DFT results

r2SCAN on HSE06 geometries predicts that Al on Hf's site next to Ta on Hf's site in monoclinic HfO2 in P21/c (charge -1, spin 1/2, about C1 symmetry, nucleus: O with 1 Ta at 2.02 Å and 2 Hf at 2.09 to 2.12 Å, 2.02 Å from the atom with the most spin) has a nuclear quadrupole coupling constant of ¹⁷O of -1.32 MHz and an integrated spin magnetization in the atom's Voronoi volume of 0.026 electrons.